Compound & Space group & Functional & Density [g/cm³] & Mean distance to the nearest neighbour [Å] & Lattice constant a [Å] & Lattice constant b [Å] & Lattice constant c [Å] & Β of the conventional cell [°] \\
\hline
NbTa2PC2 & #6 & DFT-PBEsol & 10.35 & 2.189 & 5.495 & 3.016 & 5.547 & 117.2 \\